We ran vdW-DF3-opt1 on trigonal In2AgNiPd in No. 156 (at 12 GPa) and found that its mean density of states in a window of roughly ±0.2 eV centred on E_F is 0.489 states/eV per atom.
When trigonal CSi5 in No. 156 is calculated with TASK, the mean density of states in a window of roughly ±0.2 eV centred on E_F is 0.032 states/eV per atom.
When trigonal MoTiS3Te in No. 156 is calculated with r²SCAN+rVV10, the mean density of states in a window of roughly ±0.2 eV centred on E_F is 0.419 states/eV per atom, the largest local spin magnetic moment μ_spin is 0.079 μ_B and the spin polarisation in the vicinity of the Fermi level is 29.06 %.
When tetragonal Pd2NiTi in No. 123 (at 3 GPa) is calculated with optB86b-vdW, the mean density of states in a window of roughly ±0.2 eV centred on E_F is 0.537 states/eV per atom and the average Fermi velocity is 2.038 10⁵ m/s.
When trigonal Ta2CN in No. 156 is calculated with r²SCAN, the mean density of states in a window of roughly ±0.2 eV centred on E_F is 0.535 states/eV per atom, the average Fermi velocity is 3.646 10⁵ m/s, the intraband plasma frequency ω_p (isotropic average) is 4.407 eV, the ħω_p,ab is 4.026 eV, the ħω_p,c is 5.084 eV and the orientation-averaged ρλ product is 11.76 10⁻¹⁶ Ω m².
We ran HSE on cubic Ni4LuGe in No. 216 (on the lattice of LuNi4Sn) and found that its mean density of states in a window of roughly ±0.2 eV centred on E_F is 0.530 states/eV per atom.
When tetragonal GaTiAs in No. 129 is calculated with HSE12s, the mean density of states in a window of roughly ±0.2 eV centred on E_F is 0.572 states/eV per atom.
We ran N12 on tetragonal Ga4Pt3Ca in No. 123 and found that its mean density of states in a window of roughly ±0.2 eV centred on E_F is 0.441 states/eV per atom.
When monoclinic Hg3K6O in No. 12 (at 3 GPa) is calculated with r²SCAN, the mean density of states in a window of roughly ±0.2 eV centred on E_F is 0.498 states/eV per atom.
We ran HISS on orthorhombic gold difluoride in No. 64 and found that its mean density of states in a window of roughly ±0.2 eV centred on E_F is 0.318 states/eV per atom.
We ran r²SCAN+D3(BJ) on VSe2 in P63mc (on the lattice of VS2) and found that its mean density of states in a window of roughly ±0.2 eV centred on E_F is 0.720 states/eV per atom.
We ran r²SCAN+rVV10 on rhombohedral NiIr4 in No. 166 (-1% biaxial strain in the (0001) plane) and found that its mean density of states in a window of roughly ±0.2 eV centred on E_F is 1.076 states/eV per atom, its strain energy E_s is 6.902 meV atom⁻¹ and its half-trace of the in-plane stress tensor (compression negative) is -8.374 GPa.
We ran GGA-PBEsol on VRh in Cmmm (+1.6% uniaxial strain along [001], other dimensions held) and found that its mean density of states in a window of roughly ±0.2 eV centred on E_F is 0.836 states/eV per atom, its average Fermi velocity is 2.598 10⁵ m/s, its strain energy E_s is 4.287 meV atom⁻¹ and its stress along the uniaxial loading direction (positive for tension) is 6.409 GPa.
We ran DFT-LDA on CsCl-type RuV (-1% biaxial strain in the (111) plane) and found that its mean density of states in a window of roughly ±0.2 eV centred on E_F is 1.620 states/eV per atom and its average Fermi velocity is 3.017 10⁵ m/s.
When orthorhombic GaZnTiLi in No. 47 is calculated with r²SCAN, the mean density of states in a window of roughly ±0.2 eV centred on E_F is 0.477 states/eV per atom, the average Fermi velocity is 4.260 10⁵ m/s, the intraband plasma frequency ω_p (isotropic average) is 4.350 eV and the orientation-averaged ρλ product is 13.62 10⁻¹⁶ Ω m².
We ran GGA-PBEsol on monoclinic In2PdAu in No. 6 (remark: doubtful: it relaxed to a cell whose proportions differ from the given one's by over 8%) and found that its mean density of states in a window of roughly ±0.2 eV centred on E_F is 0.415 states/eV per atom, its average Fermi velocity is 7.634 10⁵ m/s, its Hill-averaged shear modulus G_H is 23.67 GPa, its Hill Young's modulus E_H is 65.89 GPa, its intraband plasma frequency ω_p (isotropic average) is 7.047 eV and its orientation-averaged ρλ product is 10.09 10⁻¹⁶ Ω m².
We ran GGA-PBEsol on orthorhombic cobalt monoboride in No. 62 (+1.5% biaxial strain in the (010) plane) and found that its mean density of states in a window of roughly ±0.2 eV centred on E_F is 0.235 states/eV per atom, its strain energy E_s is 5.344 meV atom⁻¹ and its half-trace of the in-plane stress tensor (compression negative) is 7.261 GPa.
We ran HISS+SOC on TaZr2 in Cmmm and found that its mean density of states in a window of roughly ±0.2 eV centred on E_F is 1.463 states/eV per atom.
When GaY2BP4 in Pm is calculated with GGA-PBEsol, the mean density of states in a window of roughly ±0.2 eV centred on E_F is 0.196 states/eV per atom.
When cubic Sn2Pd in No. 225 (+1.5% uniaxial strain along [001]) is calculated with r²SCAN, the mean density of states in a window of roughly ±0.2 eV centred on E_F is 0.360 states/eV per atom, the average Fermi velocity is 10.14 10⁵ m/s, the strain energy E_s is 0.871 meV atom⁻¹ and the stress along the uniaxial loading direction (positive for tension) is 0.857 GPa.
We ran DFT-LDA on rhombohedral AlGa4N4P in No. 160 and found that its mean density of states in a window of roughly ±0.2 eV centred on E_F is 0.079 states/eV per atom.
When tetragonal HgFe2Y3 in No. 123 is calculated with DFT-LDA (remark: not the ground state), the mean density of states in a window of roughly ±0.2 eV centred on E_F is 1.410 states/eV per atom, the spin polarisation in the vicinity of the Fermi level is -54.13 % and the largest local spin magnetic moment μ_spin is 1.338 μ_B.
When rhombohedral Al3VZr2 in No. 166 (+2.4% uniaxial strain along [0001]) is calculated with DFT-LDA, the mean density of states in a window of roughly ±0.2 eV centred on E_F is 1.065 states/eV per atom, the largest local spin magnetic moment μ_spin is 0.009 μ_B and the spin polarisation in the vicinity of the Fermi level is -4.63 %.
When NiAs-type AlAs in P63/mmc is calculated with DFT-LDA, the mean density of states in a window of roughly ±0.2 eV centred on E_F is 0.206 states/eV per atom, the average Fermi velocity is 6.687 10⁵ m/s and the energy relative to zinc blende is 185.3 meV atom⁻¹.
We ran MS1 on trigonal In3AgLa2 in No. 156 (at 1.5 GPa) (remark: doubtful: the cell isn't fully relaxed) and found that its mean density of states in a window of roughly ±0.2 eV centred on E_F is 0.179 states/eV per atom.
When VFeF6 in R-3 is calculated with PBEsol+SOC, the mean density of states in a window of roughly ±0.2 eV centred on E_F is 0.616 states/eV per atom, the largest local spin magnetic moment μ_spin is 3.876 μ_B and the maximum absolute m_orb over all atomic sites is 0.065 μ_B.
We ran TM on tetragonal Al4TiAg3 in No. 123 (on the lattice of Ag3CoAl4) and found that its mean density of states in a window of roughly ±0.2 eV centred on E_F is 0.288 states/eV per atom.
We ran WC on tetragonal PtCaN in No. 123 and found that its mean density of states in a window of roughly ±0.2 eV centred on E_F is 0.340 states/eV per atom and its average Fermi velocity is 7.505 10⁵ m/s.
When trigonal InAu2PdSb in No. 156 (on the lattice of PdNi2InSb) is calculated with HSE, the mean density of states in a window of roughly ±0.2 eV centred on E_F is 0.194 states/eV per atom.
We ran HSE on tetragonal AlCu2CaS4 in No. 121 (remark: doubtful: the average over energy may be far from the value at the Fermi level itself, and can even change the other way) and found that its mean density of states in a window of roughly ±0.2 eV centred on E_F is 0.309 states/eV per atom.
We ran rVV10 on MnV2S6 in C2/m and found that its mean density of states in a window of roughly ±0.2 eV centred on E_F is 0.394 states/eV per atom, its spin polarisation in the vicinity of the Fermi level is -40.71 % and its largest local spin magnetic moment μ_spin is 1.768 μ_B.
We ran GGA-PBEsol on rhombohedral GaNi2Y in No. 166 and found that its mean density of states in a window of roughly ±0.2 eV centred on E_F is 0.594 states/eV per atom, its average Fermi velocity is 4.898 10⁵ m/s, its Hill-averaged shear modulus G_H is 45.49 GPa, its Hill Young's modulus E_H is 118.8 GPa, its elastic stiffness constant C11 is 212.6 GPa and its elastic stiffness constant C12 is 88.77 GPa.